MnSnO4 in P21/c by r²SCAN+U -> ρ 6.17 g/cm³, formation energy with respect to competing phases 42 meV per atom
CrNi2Ga2 in P4/nmm by r²SCAN -> ρ 8.40 g/cm³, formation energy with respect to competing phases 48 meV per atom, cohesive energy (E_coh) 3.97 eV per atom, density of states at the Fermi level 0.40 per eV per atom